Calculated properties

PtAl$_2$ in Fm$\bar{3}$m, fluorite-type structure, under a constant hydrostatic tension of 2 GPa, in tension along [111], other stresses relaxed, stress and strain counted from the hydrostatic state | r²SCAN | true tensile stress (at 15% tensile strain) 13.5 GPa